Simulation summary

Q: What does Meep, on r2SCAN+U with the gap of HSE06 give for Cr2BiYO8 [F222]?
A: The wire grid polarizer contrast ratio at 365 nm is 2.1 dB and the optical transmission through the wire-grid polarizer (WGP) at 365 nm is 91 %.

Task: estimate the Boltzmann equation in r2SCAN, with O's mass set to 128 result for LaSnO [P4/nmm] (temperature: 300, mass of: O, mass: 128.0) (remark: without scattering by electrons; metallic, and in good metals electrons carry most of the heat; the lattice part leaves out scattering by electrons, so may be too high).
Answer: b-axis lattice thermal conductivity at 300 K (BTE, r2SCAN) with the atomic mass of one element changed 3.47 W m-1 K-1 and r²SCAN Boltzmann transport lattice thermal conductivity κ_lat along c at 300 K with an artificial mass for one element 0.80 W m-1 K-1

Q: What does r2SCAN give for the (102) surface of CsSbS2 [P21/c]?
A: The surface energy γ is 0.18 J m⁻².

Q: What does Meep, on r2SCAN+rVV10 give for Ca4CoNi2C5 [C2/m] (gap: own, wavelength: 193, period: 100, width: 30, height: 150)?
A: The wire grid polarizer contrast ratio at 193 nm is 20.9 dB and the optical transmission through the wire-grid polarizer (WGP) at 193 nm is 28 %.

Task: estimate the r2SCAN result for CeBa6O8 [Fm-3m].
Answer: theoretical band gap E_g 2.59 eV

Q: What does HSE06 give for Dy2(CN2)3 [C2/m] (remark: 4f levels left out)?
A: The theoretical lowest direct bandgap is 3.77 eV.

Q: What does r2SCAN give for Mo2W5Ta5 [P4/mmm]?
A: The enthalpy of formation is -0.15 eV atom⁻¹.

Q: What does full matrix elements in PBEsol, on HSE06's bands give for chalcopyrite SnBeAs2?
A: The μ_n computed using full matrix elements is 340 cm2/V·s.